DFT results

## ZrV₅C₆ (No. 123), lattice parameters set to ZrTi₅C₆ values
rMS-RPBEl results
near-Fermi-level density of states (DOS, window half-width ≈ 0.4 eV): 0.624 states/eV per atom